First-principles data

Q: What does TASK on r2SCAN geometries give for R3m-phase InGaZnO<sub>4</sub> doped on the In site at Ta/(Ta + In) = 11.1 at.% (1.4×10²¹ Ta atoms/cm³) (Ga and Zn ordered into separate layers, periodic impurities in the neutral charge state, lattice vectors from r2SCAN before doping, SOC off) (remark: not checked against measurements; its carriers are neither clearly free nor bound)?
A: The mean energy of the lowest Ta d level in the conduction band (above the valence band edge) is 4.18 eV, the bottom of the lowest Ta d level in the conduction band (above the valence band edge) is 3.74 eV, the top of the lowest Ta d level in the conduction band (above the valence band edge) is 4.32 eV, the filling of the lowest Ta d level in the conduction band is 17 % and the share on Ta of the lowest Ta d level in the conduction band is 59 %.

Q: What does DFT (r2SCAN) give for SnO2 (P42/mnm) with Ta on 4.17% of the Sn sites (1.1×10²¹ cm⁻³) (periodic array of neutral dopants, at the undoped r2SCAN lattice, no spin-orbit coupling) (remark: not checked against measurements)?
A: The mean energy of the lowest Ta d level in the conduction band (above the valence band edge) is 3.43 eV, the bottom of the lowest Ta d level in the conduction band (above the valence band edge) is 3.36 eV, the top of the lowest Ta d level in the conduction band (above the valence band edge) is 3.58 eV, the filling of the lowest Ta d level in the conduction band is 0.0 % and the share on Ta of the lowest Ta d level in the conduction band is 60 %.